Computed values

decomposition of adsorbed SiF3CH3 to adsorbed CH3 and adsorbed SiF3 on the Ru(0001) surface | rev-vdW-DF2 (remark: not checked against measurements) | reaction energy (each species adsorbed separately) -0.82 eV
dissociation of adsorbed BH2OH into adsorbed BHOH and H on W(110) | RPBE//rev-vdW-DF2 (remark: not checked against measurements) | reaction energy (each species adsorbed separately) -0.28 eV
Cl interstitial in an Mo(110)/amorphous Al2O3/Mo(110) stack, 2.6 Å from the electrode's outer plane at interface 1, 8.9×10¹³ per cm² | r2SCAN (remark: one site in one model; not checked against measurements) | formation energy at the electrode's Fermi level (against Cl2 molecules) -1.79 eV
polar orthorhombic (Pca21) Hf0.5Zr0.5O2 with Sc on 12.5% of the cation sites and compensating vacancies on 3.12% of the O sites, (001) film at 0% biaxial strain, one quasi-random Hf14Zr14Sc4O62 cell, single domain, axis 1 the long one and 3 along the polarization as counted from fluorite | r2SCAN (remark: not checked against measurements) | elastic constant C11 328 GPa | elastic constant C22 390 GPa | elastic constant C33 402 GPa | elastic constant C23 130 GPa | elastic constant C13 102 GPa | elastic constant C12 132 GPa
gas-phase silylation Ru(MeCp)2 + SiH4 → Ru(MeCp)(SiH3) + MeCpH, MeCpH: 1-methylcyclopentadiene | ωB97M-V//ωB97X-D3(BJ) | Eckart tunneling factor at the highest transition state (100 °C) 1 | Eckart tunneling factor at the highest transition state (200 °C) 1 | Eckart tunneling factor at the highest transition state (300 °C) 1 | Eckart tunneling factor at the highest transition state (400 °C) 1
electron-attachment-induced fragmentation of vapor-phase CoCl(CO)2 into Co(CO)2⁻ and neutral Cl | B2GP-PLYP-D3(BJ)//ωB97X-D3(BJ) (remark: not checked against measurements; a ground state's spin is unsure) | thermochemical threshold energy at 0 K 3.42 eV
amorphous mixed oxide of indium, gallium and zinc in the atomic proportions 1:2:1, O atom (bonded to 2 In, 1 Ga and 1 Zn; 2.99 Å from the defect) at an O vacancy holding two H (charge +2; as one H on metal and a hydroxyl; the missing O was bonded to 2 In, 1 Ga and 1 Zn; nearest metals Zn at 2.0 Å, Ga at 2.1 Å, In at 2.5 Å, In at 2.9 Å and Ga at 3.2 Å) | r2SCAN (remark: not checked against measurements; a learned potential made the glass; without the cell's charged background, about 0.2 eV higher per unit of positive charge; with the core hole its sign may differ) | initial-state O 1s binding-energy shift (relative to its element's mean in the defect-free film) -0.08 eV | initial-state O 1s binding-energy shift (relative to the same atom without the defect) -0.16 eV
an O vacancy in a stack of amorphous Al2O3 between TaN(001) electrodes, 7.1 Å from the electrode's outer plane at interface 1, in the amorphous Al2O3, at a site bonded to 3 Al, 8.0×10¹³ per cm² | LAK (remark: one site in one model; unstable Bader basins) | number of Bader electrons that the electrode gains from the defect -0.01
the gas-phase silylation ZnCl2 + SiH4 → Zn(SiH3)Cl + HCl | ωB97X-D3(BJ) | reaction entropy at 298 K and 1 bar 16.7 J/(mol K) | zero-point contribution to the reaction enthalpy -3.0 kJ/mol
a Si dangling bond (backed by two O and one Si) near the interface of SiO2 on Si(110), 1.4 Å into the amorphous SiO2 from interface 1, total charge +1, reaction: Si-H + H in a bond of the channel → bare Si + H2 | r2SCAN (remark: one path at one site in one model; the same calculation in HSE06 missed its lab check) | forward barrier 1.41 eV | reverse barrier 1.17 eV | reaction energy (final less initial state) 0.24 eV
clean p(2×2)-reconstructed Si0.5Ge0.5(100) surface with asymmetric dimers, surface Si atom (bonded to 3 Ge, and to Cl of the adsorbate; 0.5 Å below the adsorbate-free surface's top heavy atom) beside reacted HCl (split into Cl (on Si) and H (on Ge)), coverage 0.82 per nm² | HSE06 ΔSCF on r2SCAN+rVV10 geometries (remark: one random arrangement of the alloy; other products may be lower) | core-level Si 2p3/2 binding energy (from the vacuum level of the adsorbate-free surface, calibrated to one measured line) 105.02 eV | core-level Si 2p3/2 binding-energy shift (relative to the substrate's own line) 0.79 eV
a-GaZnO (Ga:Zn = 1:1), O atom (bonded to 2 Ga and 2 Zn; 2.72 Å from the defect) at an O vacancy holding one H (charge +1; as H on metal; the missing O was bonded to 3 Ga; nearest metals Ga at 1.7 Å, Ga at 2.0 Å, Ga at 2.7 Å, Zn at 3.2 Å and Zn at 3.2 Å) | HSE06 on r2SCAN geometries (remark: such values missed their lab check; a learned potential made the glass) | quadrupole coupling C_Q of ¹⁷O 2.18 MHz
YGe3 (space group Cmcm), r2SCAN structure, axes c < a < b | r2SCAN + Boltzmann transport with a constant mean free path (remark: this method missed its lab check; the bands' parts of the mean Hall coefficient nearly cancel, so unequal scattering could change even its sign; so anisotropic that a polycrystal's value can lie far from the mean) | apparent carrier density from the size of the mean Hall coefficient at 295 K 16.8 ×10²² cm⁻³ | Hall mobility at 295 K per nm of mean free path 0.229 cm²/(V s)
t-HfO2:Cr (P42/nmc) with 12.5% Cr on the cation sublattice and 3.12% charge-compensating V_O on the O sublattice, stress-free, one quasi-random Hf28Cr4O62 cell | r2SCAN (remark: not checked against measurements; the tetragonal cell is distorted, and is tetragonal only on average) | mean optical permittivity 4.82
dissociation of adsorbed PH2 into adsorbed PH and H on Mo(110) | harmonic transition-state theory on RPBE//rev-vdW-DF2 | log10 of the forward rate constant in s⁻¹ (200 °C) 13.0 | log10 of the forward rate constant in s⁻¹ (300 °C) 13.0 | log10 of the forward rate constant in s⁻¹ (400 °C) 13.0 | log10 of the backward rate constant in s⁻¹ (300 °C, per site at unit coverages) 4.1
clean TiN(100), reaction [C5H9O2]* + Ru(EtCp)2 → EtCp* + [C5H9O2]Ru(EtCp)* (Ru(EtCp)2 = bis(ethylcyclopentadienyl)ruthenium) at a full inhibitor layer of pivalic acid (bound by tBuCOOH → C5H9O2* + ½ H2; 3.9 per nm²), less one molecule per cell,, 1.78 nm² cell, gas at 10 Pa | transition-state theory on optB88-vdW//r2SCAN+rVV10 (remark: not checked against measurements; a lower path may exist; a structure isn't fully relaxed; from a constrained structure, not a true saddle; its electronic state is in doubt; with estimated vibrations) | Arrhenius activation energy of the reaction from the adsorbed state (250 °C) 7.32 eV | log10 of the rate constant of the reaction from the adsorbed state in s⁻¹ (250 °C) -57.0